Simulation summary

Boltzmann equation in PET-MAD, on a structure that the potential relaxed and DFT didn't predicts that Zn₃LuCaNaO₆ (P2₁2₁2₁) (temperature: 300) has a MLIP-BTE ⟨κ_lat⟩ at 300 K of 1.73 W/m-K, a BTE-calculated κ_latt in the direction of easiest heat flow at 300 K (ML interatomic potential) of 1.90 W/m-K, a lattice thermal conductivity along the least conductive direction at 300 K (BTE, machine-learned potential) of 1.57 W/m-K, a MLIP-based Boltzmann-transport lattice thermal conductivity anisotropy (highest/lowest direction) at 300 K of 1.21, an average lattice thermal conductivity without isotope scattering at 300 K from the Boltzmann transport equation with a machine-learned interatomic potential of 1.73 W/m-K and an avg. phonon linewidth/frequency (300 K, BTE, ML potential) of 4.05 %.

Boltzmann equation in PET-MAD, on a structure that the potential relaxed and DFT didn't gives SnMgP₂ (P4̄m2) (temperature: 300) a MLIP-BTE ⟨κ_lat⟩ at 300 K of 25.80 W/m-K, a BTE-calculated κ_latt in the direction of easiest heat flow at 300 K (ML interatomic potential) of 29.22 W/m-K, a lattice thermal conductivity along the least conductive direction at 300 K (BTE, machine-learned potential) of 18.95 W/m-K, a MLIP-based Boltzmann-transport lattice thermal conductivity anisotropy (highest/lowest direction) at 300 K of 1.54, an average lattice thermal conductivity without isotope scattering at 300 K from the Boltzmann transport equation with a machine-learned interatomic potential of 27.51 W/m-K and an avg. phonon linewidth/frequency (300 K, BTE, ML potential) of 0.70 %.

Boltzmann equation in PET-OMat, on a structure that the potential relaxed and DFT didn't gives MnZnF₆ (R3̄) (temperature: 300) a MLIP-BTE ⟨κ_lat⟩ at 300 K of 4.04 W/m-K, a BTE-calculated κ_latt in the direction of easiest heat flow at 300 K (ML interatomic potential) of 4.99 W/m-K, a lattice thermal conductivity along the least conductive direction at 300 K (BTE, machine-learned potential) of 3.56 W/m-K, a MLIP-based Boltzmann-transport lattice thermal conductivity anisotropy (highest/lowest direction) at 300 K of 1.40, an average lattice thermal conductivity without isotope scattering at 300 K from the Boltzmann transport equation with a machine-learned interatomic potential of 4.04 W/m-K and an avg. phonon linewidth/frequency (300 K, BTE, ML potential) of 3.47 %.

Boltzmann equation in PET-MAD, on a structure that the potential relaxed and DFT didn't predicts that SnZn₂P₂Te (I4̄m2) (temperature: 300) has a MLIP-BTE ⟨κ_lat⟩ at 300 K of 20.29 W/m-K, a BTE-calculated κ_latt in the direction of easiest heat flow at 300 K (ML interatomic potential) of 23.45 W/m-K, a lattice thermal conductivity along the least conductive direction at 300 K (BTE, machine-learned potential) of 13.99 W/m-K, a MLIP-based Boltzmann-transport lattice thermal conductivity anisotropy (highest/lowest direction) at 300 K of 1.68, an average lattice thermal conductivity without isotope scattering at 300 K from the Boltzmann transport equation with a machine-learned interatomic potential of 22.21 W/m-K and an avg. phonon linewidth/frequency (300 K, BTE, ML potential) of 0.50 %.

Boltzmann equation in PET-MAD, on a structure that the potential relaxed and DFT didn't predicts that strontium polonide (P6₃/mmc) (temperature: 300) has a MLIP-BTE ⟨κ_lat⟩ at 300 K of 2.69 W/m-K, a BTE-calculated κ_latt in the direction of easiest heat flow at 300 K (ML interatomic potential) of 2.88 W/m-K, a lattice thermal conductivity along the least conductive direction at 300 K (BTE, machine-learned potential) of 2.60 W/m-K, a MLIP-based Boltzmann-transport lattice thermal conductivity anisotropy (highest/lowest direction) at 300 K of 1.11, an average lattice thermal conductivity without isotope scattering at 300 K from the Boltzmann transport equation with a machine-learned interatomic potential of 2.70 W/m-K and an avg. phonon linewidth/frequency (300 K, BTE, ML potential) of 1.65 %.

Boltzmann equation in PET-MAD, on a structure that the potential relaxed and DFT didn't gives ZrCuSiAs-type ZnLaAsO (temperature: 300) a MLIP-BTE ⟨κ_lat⟩ at 300 K of 5.79 W/m-K, a BTE-calculated κ_latt in the direction of easiest heat flow at 300 K (ML interatomic potential) of 7.46 W/m-K, a lattice thermal conductivity along the least conductive direction at 300 K (BTE, machine-learned potential) of 2.44 W/m-K, a MLIP-based Boltzmann-transport lattice thermal conductivity anisotropy (highest/lowest direction) at 300 K of 3.07, an average lattice thermal conductivity without isotope scattering at 300 K from the Boltzmann transport equation with a machine-learned interatomic potential of 5.82 W/m-K and an avg. phonon linewidth/frequency (300 K, BTE, ML potential) of 2.18 %.

Boltzmann equation in PET-MAD, on a structure that the potential relaxed and DFT didn't gives Ac₃Al₄LaO₁₂ (P4/mmm) (temperature: 300, grain: 20) a MLIP-BTE ⟨κ_lat⟩ at 300 K of 11.78 W/m-K, a BTE-calculated κ_latt in the direction of easiest heat flow at 300 K (ML interatomic potential) of 12.89 W/m-K, a lattice thermal conductivity along the least conductive direction at 300 K (BTE, machine-learned potential) of 11.22 W/m-K, a MLIP-based Boltzmann-transport lattice thermal conductivity anisotropy (highest/lowest direction) at 300 K of 1.15, an average lattice thermal conductivity without isotope scattering at 300 K from the Boltzmann transport equation with a machine-learned interatomic potential of 11.79 W/m-K and a phonon mean free path at 50% cumulative lattice thermal conductivity at 300 K (BTE, machine-learning potential) of 35.9 nm.

Boltzmann equation in PET-MAD, on a structure that the potential relaxed and DFT didn't gives Cu2GeO3 (Pnma) (temperature: 300) a MLIP-BTE ⟨κ_lat⟩ at 300 K of 2.99 W/m-K, a BTE-calculated κ_latt in the direction of easiest heat flow at 300 K (ML interatomic potential) of 4.19 W/m-K, a lattice thermal conductivity along the least conductive direction at 300 K (BTE, machine-learned potential) of 1.56 W/m-K, a MLIP-based Boltzmann-transport lattice thermal conductivity anisotropy (highest/lowest direction) at 300 K of 2.69, an average lattice thermal conductivity without isotope scattering at 300 K from the Boltzmann transport equation with a machine-learned interatomic potential of 3.03 W/m-K and an avg. phonon linewidth/frequency (300 K, BTE, ML potential) of 3.37 %.

Boltzmann equation in PET-MAD, on a structure that the potential relaxed and DFT didn't gives GaZnON (Pna2₁) (temperature: 300) a MLIP-BTE ⟨κ_lat⟩ at 300 K of 30.68 W/m-K, a BTE-calculated κ_latt in the direction of easiest heat flow at 300 K (ML interatomic potential) of 32.80 W/m-K, a lattice thermal conductivity along the least conductive direction at 300 K (BTE, machine-learned potential) of 29.06 W/m-K, a MLIP-based Boltzmann-transport lattice thermal conductivity anisotropy (highest/lowest direction) at 300 K of 1.13, an average lattice thermal conductivity without isotope scattering at 300 K from the Boltzmann transport equation with a machine-learned interatomic potential of 31.74 W/m-K and an avg. phonon linewidth/frequency (300 K, BTE, ML potential) of 1.11 %.

Boltzmann equation in PET-OMat, on a structure that the potential relaxed and DFT didn't gives Mg2NiO3 (Immm) (temperature: 300, grain: 20) a MLIP-BTE ⟨κ_lat⟩ at 300 K of 24.98 W/m-K, a BTE-calculated κ_latt in the direction of easiest heat flow at 300 K (ML interatomic potential) of 26.73 W/m-K, a lattice thermal conductivity along the least conductive direction at 300 K (BTE, machine-learned potential) of 22.54 W/m-K, a MLIP-based Boltzmann-transport lattice thermal conductivity anisotropy (highest/lowest direction) at 300 K of 1.19, an average lattice thermal conductivity without isotope scattering at 300 K from the Boltzmann transport equation with a machine-learned interatomic potential of 26.02 W/m-K and an avg. phonon linewidth/frequency (300 K, BTE, ML potential) of 1.23 %.

Boltzmann equation in PET-MAD, on a structure that the potential relaxed and DFT didn't gives HfZrNi2InBi (F-43m) (temperature: 300) a MLIP-BTE ⟨κ_lat⟩ at 300 K of 6.53 W/m-K, a BTE-calculated κ_latt in the direction of easiest heat flow at 300 K (ML interatomic potential) of 6.53 W/m-K, a lattice thermal conductivity along the least conductive direction at 300 K (BTE, machine-learned potential) of 6.53 W/m-K, a MLIP-based Boltzmann-transport lattice thermal conductivity anisotropy (highest/lowest direction) at 300 K of 1.00, an average lattice thermal conductivity without isotope scattering at 300 K from the Boltzmann transport equation with a machine-learned interatomic potential of 6.56 W/m-K and an avg. phonon linewidth/frequency (300 K, BTE, ML potential) of 0.85 %.

Boltzmann equation in PET-MAD, on a structure that the potential relaxed and DFT didn't predicts that SrCa3S4 (Pm-3m) (temperature: 300) has a MLIP-BTE ⟨κ_lat⟩ at 300 K of 11.15 W/m-K, a BTE-calculated κ_latt in the direction of easiest heat flow at 300 K (ML interatomic potential) of 11.15 W/m-K, a lattice thermal conductivity along the least conductive direction at 300 K (BTE, machine-learned potential) of 11.15 W/m-K, a MLIP-based Boltzmann-transport lattice thermal conductivity anisotropy (highest/lowest direction) at 300 K of 1.00, an average lattice thermal conductivity without isotope scattering at 300 K from the Boltzmann transport equation with a machine-learned interatomic potential of 11.39 W/m-K and an avg. phonon linewidth/frequency (300 K, BTE, ML potential) of 1.17 %.

Boltzmann equation in PET-MAD, on a structure that the potential relaxed and DFT didn't gives Pt₃CdO₆ (Cmmm) (temperature: 300) a MLIP-BTE ⟨κ_lat⟩ at 300 K of 43.90 W/m-K, a BTE-calculated κ_latt in the direction of easiest heat flow at 300 K (ML interatomic potential) of 57.76 W/m-K, a lattice thermal conductivity along the least conductive direction at 300 K (BTE, machine-learned potential) of 33.82 W/m-K, a MLIP-based Boltzmann-transport lattice thermal conductivity anisotropy (highest/lowest direction) at 300 K of 1.71, an average lattice thermal conductivity without isotope scattering at 300 K from the Boltzmann transport equation with a machine-learned interatomic potential of 44.96 W/m-K and an avg. phonon linewidth/frequency (300 K, BTE, ML potential) of 0.49 %.

Boltzmann equation in PET-MAD, on a structure that the potential relaxed and DFT didn't gives CuPbTlSiO₄ (P2₁/c) (temperature: 300) a MLIP-BTE ⟨κ_lat⟩ at 300 K of 0.55 W/m-K, a BTE-calculated κ_latt in the direction of easiest heat flow at 300 K (ML interatomic potential) of 0.65 W/m-K, a lattice thermal conductivity along the least conductive direction at 300 K (BTE, machine-learned potential) of 0.43 W/m-K, a MLIP-based Boltzmann-transport lattice thermal conductivity anisotropy (highest/lowest direction) at 300 K of 1.51, an average lattice thermal conductivity without isotope scattering at 300 K from the Boltzmann transport equation with a machine-learned interatomic potential of 0.55 W/m-K and an avg. phonon linewidth/frequency (300 K, BTE, ML potential) of 5.96 %.

Boltzmann equation in PET-MAD, on a structure that the potential relaxed and DFT didn't gives ZnGa4ON4 (I-4) (temperature: 300) a MLIP-BTE ⟨κ_lat⟩ at 300 K of 48.37 W/m-K, a BTE-calculated κ_latt in the direction of easiest heat flow at 300 K (ML interatomic potential) of 49.51 W/m-K, a lattice thermal conductivity along the least conductive direction at 300 K (BTE, machine-learned potential) of 46.09 W/m-K, a MLIP-based Boltzmann-transport lattice thermal conductivity anisotropy (highest/lowest direction) at 300 K of 1.07, an average lattice thermal conductivity without isotope scattering at 300 K from the Boltzmann transport equation with a machine-learned interatomic potential of 49.95 W/m-K and an avg. phonon linewidth/frequency (300 K, BTE, ML potential) of 0.79 %.

Boltzmann equation in PET-MAD, on a structure that the potential relaxed and DFT didn't gives CaLiN (Pnma) (temperature: 300) a MLIP-BTE ⟨κ_lat⟩ at 300 K of 8.70 W/m-K, a BTE-calculated κ_latt in the direction of easiest heat flow at 300 K (ML interatomic potential) of 11.73 W/m-K, a lattice thermal conductivity along the least conductive direction at 300 K (BTE, machine-learned potential) of 6.58 W/m-K, a MLIP-based Boltzmann-transport lattice thermal conductivity anisotropy (highest/lowest direction) at 300 K of 1.78, an average lattice thermal conductivity without isotope scattering at 300 K from the Boltzmann transport equation with a machine-learned interatomic potential of 8.83 W/m-K and an avg. phonon linewidth/frequency (300 K, BTE, ML potential) of 2.11 %.